DFT (PBEsol) predicts that a neutral Te vacancy defect (Vac_Te) (site 4 of 4) in a sheet of BiSbSeTe2 (20-atom supercell, referenced to the pure elements) has a formation energy of 1.08 eV.